We ran r²SCAN+rVV10 on the (11-1) surface plane of Cu<sub>2</sub>Ga<sub>2</sub>Te<sub>3</sub>Se (space group C2, no. 5) (GaTe termination above CuTe and, on the other side, CuGaTeSe termination above CuTe) and found that its mean surface energy is 0.50 J/m² and its mean tensile surface stress averaged over directions is 0.5 N/m.

When the dilute limit of S doping in rock salt zirconium(III) nitride is calculated with DFT-r2SCAN (remark: it replaces N; with a chemical potential of -3.43 eV for the replaced atom), the heat of solution from its element is -1.01 eV.

We ran DFT-r2SCAN on a neutral silicon-site vacancy (V<sub>Si</sub>) in Ba<sub>3</sub>Si<sub>2</sub>B<sub>6</sub>O<sub>16</sub> (space group P-1, no. 2) (in the silicon-rich limit) and found that its change of net moment is 0.0 μB.

When the (011) surface of Ca2AuZn (space group Amm2) (ending in half a plane of Ca over Ca and Au and, on the other side, ending in half a plane of Ca over Zn) is calculated with DFT-r2SCAN, the mean surface energy is 0.80 J/m² and the mean tensile surface stress averaged over directions is 0.5 N/m.

When the (011) surface plane of CaNi<sub>2</sub>O<sub>3</sub>(O<sub>2</sub>) (space group Pmmn, no. 59) (O termination above O (out of NiO) and Ca, from the bulk band edges) is calculated with DFT-r2SCAN, the ionization energy is 5.60 eV.

We ran DFT-HSE06 on migration of the tantalum interstitial in gallium sesquioxide (Ga<sub>2</sub>O<sub>3</sub>) (β-phase, triply positive) (remark: In r2SCAN a form with the displaced host atom further from the guest, or the host further rearranged, lies up to 0.5 eV below the lowest compact form; this method missed its lab check) and found that its migration barrier (along [0 0 1]) is 1.33 eV.

We ran DFT-r2SCAN on NiPtIrO<sub>6</sub> (space group P-31c, no. 163) and found that its magnetisation is 0.12 T and its spin polarisation at Fermi level is -82 %.

We ran DFT-HSE06 on the hafnium–germanium complex (Hf<sub>Zr</sub>–Ge<sub>Zr</sub>) in m-zirconium(IV) oxide and found that its net spin moment (charge +1) is 1 μB, its net spin moment (charge 0) is 0 μB and its net spin moment (charge -2) is 0 μB.